Calculated properties

Crystal; Space group; Case; Theory; Remark; Result
rhombohedral SrB₂PbS₆; R3̄; -; BEEF-vdW; doubtful: the gap is so narrow that the bands may be inverted; direction-averaged hole mass m_h (harmonic mean) 0.643 m₀
Cd5HgS5Te; P3m1; at 8 GPa; PBE0; doubtful: the result may owe much to the strain of another method's geometry; calculated bandgap energy 1.2 eV